Calculated properties

Compound  Case  Method  Remark  Initial-state ΔBE(In 1s) vs. the In mean in the defect-free film [eV]  Initial-state In 1s core-level shift (CLS) from the same atom's binding energy in the pristine structure [eV]
a-InGaZnO4 (low density, 4.75 g/cc)  In atom (bonded to 5 O; 3.87 Å from the defect) at an O vacancy holding one H (charge -1; as H on metal; the missing O was bonded to 1 In, 1 Ga and 1 Zn; nearest metals Zn at 1.6 Å, Ga at 2.0 Å, In at 2.5 Å, Ga at 3.2 Å and Zn at 3.7 Å)  r2SCAN  not checked against measurements; a learned potential made the glass; metals trap two of the electrons, and in HSE06 such forms are almost never as stable as charge +1; without the cell's charged background, about 0.2 eV higher per unit of positive charge; with the core hole its sign may differ  -0.46  -0.53
amorphous In2O3  In atom (bonded to 5 O; 3.90 Å from the defect) at interstitial H (charge -1; as a hydroxyl; nearest metals In at 2.7 Å, In at 2.8 Å, In at 2.9 Å, In at 3.0 Å and In at 3.1 Å)  r2SCAN  not checked against measurements; a learned potential made the glass; it may ionize in a larger cell; metals trap two of the electrons, and in HSE06 such forms are almost never as stable as charge +1; without the cell's charged background, about 0.2 eV higher per unit of positive charge; with the core hole its sign may differ  0.00  -0.10